rhombohedral Li5Au5Ge2 (space group R-3m, rhombohedral)
functional: DFT (r2SCAN)
ε″ (interband, 0.5 eV): 25
ε″ (interband, 0.75 eV): 32
ε″ (interband, 1 eV): 36
ε″ (interband, 1.25 eV): 31
ε″ (interband, 1.5 eV): 28
ε″ (interband, 2 eV): 16

monoclinic Mg2AgGaAl (space group P21/m, monoclinic)
functional: DFT (r2SCAN)
ε″ (interband, 3 eV): 14
ε″ (interband, 5 eV): 2.3

orthorhombic Sc6PtAl5 (space group Cmmm, orthorhombic)
functional: DFT (r2SCAN)
ε″ (interband, 3 eV): 13
ε″ (interband, 5 eV): 7.8

Mg3Pd4Bi (space group R-3m)
functional: DFT (r2SCAN)
ε″ (interband, 0.5 eV): 73
ε″ (interband, 0.75 eV): 46
ε″ (interband, 1 eV): 37
ε″ (interband, 1.25 eV): 27
ε″ (interband, 1.5 eV): 22
ε″ (interband, 2 eV): 10

tetragonal Mg5Rh4Pd (space group P4/mmm, tetragonal)
functional: DFT (r2SCAN)
ε″ (interband, 3 eV): 7.9
ε″ (interband, 5 eV): 5.5

orthorhombic YAuAl2 (space group Cmcm, orthorhombic)
functional: DFT (r2SCAN)
ε″ (interband, 0.5 eV): 17
ε″ (interband, 0.75 eV): 18
ε″ (interband, 1 eV): 18
ε″ (interband, 1.25 eV): 30
ε″ (interband, 1.5 eV): 30
ε″ (interband, 2 eV): 28

monoclinic W3Al2Si4 (space group C2, monoclinic)
functional: DFT (r2SCAN)
ε″ (interband, 0.5 eV): 26
ε″ (interband, 0.75 eV): 15
ε″ (interband, 1 eV): 8.2
ε″ (interband, 1.25 eV): 5.0
ε″ (interband, 1.5 eV): 6.0
ε″ (interband, 2 eV): 14

In5S8 (space group F-43m)
functional: DFT (r2SCAN)
ε″ (interband, 3 eV): 1.6
ε″ (interband, 5 eV): 8.4

cubic Mg2FeO4 (space group Fd-3m, cubic)
functional: r2SCAN+U
ε″ (interband, 3 eV): 0.53
ε″ (interband, 5 eV): 1.4

La3Pd20Si6 (space group Fm-3m)
functional: DFT (r2SCAN)
ε″ (interband, 0.5 eV): 66
ε″ (interband, 0.75 eV): 33
ε″ (interband, 1 eV): 25
ε″ (interband, 1.25 eV): 29
ε″ (interband, 1.5 eV): 24
ε″ (interband, 2 eV): 16

tetragonal Ca4Ag3Bi8 (space group P-4m2, tetragonal)
functional: r2SCAN+rVV10
ε″ (interband, 3 eV): 11
ε″ (interband, 5 eV): 5.6

BaIn2Sb2 (space group R-3m)
functional: r2SCAN+rVV10
ε″ (interband, 0.5 eV): 2.6
ε″ (interband, 0.75 eV): 2.4
ε″ (interband, 1 eV): 2.6
ε″ (interband, 1.25 eV): 3.2
ε″ (interband, 1.5 eV): 5.6
ε″ (interband, 2 eV): 12

tetragonal ScRh3 (space group I4/mmm, tetragonal)
functional: DFT (r2SCAN)
ε″ (interband, 3 eV): 17
ε″ (interband, 5 eV): 7.8

monoclinic Ca3Ge3Si (space group C2/m, monoclinic)
functional: DFT (r2SCAN)
ε″ (interband, 3 eV): 17
ε″ (interband, 5 eV): 7.4

Sc4PtCu2Ag (space group R-3m)
functional: DFT (r2SCAN)
ε″ (interband, 3 eV): 6.5
ε″ (interband, 5 eV): 9.0

orthorhombic Y2NiRh4B4 (space group Fmmm, orthorhombic)
functional: DFT (r2SCAN)
ε″ (interband, 0.5 eV): 57
ε″ (interband, 0.75 eV): 27
ε″ (interband, 1 eV): 17
ε″ (interband, 1.25 eV): 23
ε″ (interband, 1.5 eV): 30
ε″ (interband, 2 eV): 20

tetragonal CaZrPd2 (space group P4/mmm, tetragonal)
functional: DFT (r2SCAN)
ε″ (interband, 3 eV): 5.9
ε″ (interband, 5 eV): 10

tetragonal MgZrAl2 (space group P4/mmm, tetragonal)
functional: DFT (r2SCAN)
ε″ (interband, 0.5 eV): 18
ε″ (interband, 0.75 eV): 18
ε″ (interband, 1 eV): 18
ε″ (interband, 1.25 eV): 18
ε″ (interband, 1.5 eV): 18
ε″ (interband, 2 eV): 24

tetragonal ordered TiRhCuIn0.5Al0.5 (space group P-4m2, tetragonal)
functional: DFT (r2SCAN)
ε″ (interband, 0.5 eV): 34
ε″ (interband, 0.75 eV): 12
ε″ (interband, 1 eV): 25
ε″ (interband, 1.25 eV): 28
ε″ (interband, 1.5 eV): 31
ε″ (interband, 2 eV): 20

La4Ir7Ge6 (space group Im-3m)
functional: DFT (r2SCAN)
ε″ (interband, 3 eV): 20
ε″ (interband, 5 eV): 13

rhombohedral Ti2Co3Ge2 (space group R3m, rhombohedral)
functional: DFT (r2SCAN)
ε″ (interband, 3 eV): 23
ε″ (interband, 5 eV): 10

rhombohedral Hf2Mn3Ni (space group R-3m, rhombohedral)
functional: DFT (r2SCAN)
ε″ (interband, 3 eV): 13
ε″ (interband, 5 eV): 8.2

monoclinic TiMo3As4 (space group Pm, monoclinic)
functional: DFT (r2SCAN)
ε″ (interband, 0.5 eV): 46
ε″ (interband, 0.75 eV): 38
ε″ (interband, 1 eV): 27
ε″ (interband, 1.25 eV): 30
ε″ (interband, 1.5 eV): 28
ε″ (interband, 2 eV): 19

tetragonal NiIr2InB (space group P4/mmm, tetragonal)
functional: DFT (r2SCAN)
ε″ (interband, 3 eV): 11
ε″ (interband, 5 eV): 8.1

MgTiRhZn (space group P4mm)
functional: DFT (r2SCAN)
ε″ (interband, 0.5 eV): 29
ε″ (interband, 0.75 eV): 35
ε″ (interband, 1 eV): 27
ε″ (interband, 1.25 eV): 31
ε″ (interband, 1.5 eV): 25
ε″ (interband, 2 eV): 21

monoclinic CaAg3Al3 (space group P21/m, monoclinic)
functional: DFT (r2SCAN)
ε″ (interband, 3 eV): 12
ε″ (interband, 5 eV): 3.7

monoclinic Zr3CoZn (space group C2/m, monoclinic)
functional: DFT (r2SCAN)
ε″ (interband, 3 eV): 14
ε″ (interband, 5 eV): 8.0

tetragonal Cu2Se (space group P4212, tetragonal)
functional: DFT (r2SCAN)
ε″ (interband, 0.5 eV): 16
ε″ (interband, 0.75 eV): 9.5
ε″ (interband, 1 eV): 7.2
ε″ (interband, 1.25 eV): 6.2
ε″ (interband, 1.5 eV): 6.1
ε″ (interband, 2 eV): 5.3

tetragonal Y2IrPt3Ge4 (space group P-4m2, tetragonal)
functional: DFT (r2SCAN)
ε″ (interband, 3 eV): 12
ε″ (interband, 5 eV): 8.1

hexagonal SrRhAl9 (space group P63/mmc, hexagonal)
functional: DFT (r2SCAN)
ε″ (interband, 0.5 eV): 53
ε″ (interband, 0.75 eV): 49
ε″ (interband, 1 eV): 50
ε″ (interband, 1.25 eV): 53
ε″ (interband, 1.5 eV): 40
ε″ (interband, 2 eV): 33

Hf6N (space group P-31m)
functional: DFT (r2SCAN)
ε″ (interband, 3 eV): 15
ε″ (interband, 5 eV): 6.3

tetragonal Pt9CuIn2 (space group P4/mmm, tetragonal)
functional: DFT (r2SCAN)
ε″ (interband, 0.5 eV): 78
ε″ (interband, 0.75 eV): 46
ε″ (interband, 1 eV): 39
ε″ (interband, 1.25 eV): 31
ε″ (interband, 1.5 eV): 29
ε″ (interband, 2 eV): 28